DFT results

With HSE06, we obtain for Cd3SSeTe (P63mc) a formation energy per atom of -0.68 eV/atom. With rev-vdW-DF2, we obtain for Mg$_3$PdGa intermetallic (No. 59) (remark: doubtful: it includes the strain energy of another functional's geometry) a formation energy per atom of -0.34 eV/atom. With PBEsol, we obtain for titanium vanadium tantalum germanide (Ti$_2$VTa$_3$Ge$_3$) (No. 38) a formation energy per atom of -0.46 eV/atom. With r2SCAN, we obtain for Hf$_2$BN (No. 63) a formation energy per atom of -1.34 eV/atom.